NiRhSi4 in R-3m, no. 166 by PET-OMat-S (machine-learned potential) -> ΔEf -0.42 eV/atom
Ag2HgGeTe4 in I-42m by PBEsol+D3(BJ) (remark: doubtful: it includes the strain energy of another functional's geometry) -> ΔEf 0.05 eV/atom
CoGe2 in Pnnm, no. 58 by r2SCAN+rVV10 (remark: doubtful: it includes the strain energy of another functional's geometry) -> ΔEf 0.04 eV/atom
orthorhombic LaO4Ta by DFT-HSE06 -> ΔEf -3.36 eV/atom
AsCrF6 in R-3, no. 148 by DFT-PBEsol -> ΔEf -2.27 eV/atom
MgPb4Te3SSe in Cm by DFT-HSE06 -> ΔEf -0.60 eV/atom
AgAu2Na5 in P-4m2, no. 115 by DFT-r2SCAN -> ΔEf -0.17 eV/atom
CdSTe3Zn3 in R3m, no. 160 by r2SCAN+rVV10 -> ΔEf -0.59 eV/atom
Hf4PtZn in Cmmm by PET-OMAD-S (machine-learned potential) -> ΔEf -0.47 eV/atom
GaAl4P5 in I-4 by PET-MAD-S 1.6 (machine-learned potential) -> ΔEf -0.69 eV/atom
Hf3Si4V in Pmmm, no. 47 by DFT-r2SCAN -> ΔEf -0.36 eV/atom
Br2Ca3IP in P4/mmm, no. 123 by optB88-vdW -> ΔEf -1.96 eV/atom
CaBi2O6 in P-31m by BLYP+D3(BJ) (remark: doubtful: it relaxed to a cell whose proportions differ from the given one's by over 8%) -> ΔEf -1.43 eV/atom
BaPbSe2 in P4/mmm, no. 123 by WC -> ΔEf -1.41 eV/atom
CaCoH6Li in F-43m, no. 216 by DFT-r2SCAN -> ΔEf -0.50 eV/atom
As3Cd3SSc3Se2 in Cm, no. 8 by SevenNet-l3i5 (machine-learned potential) -> ΔEf -0.78 eV/atom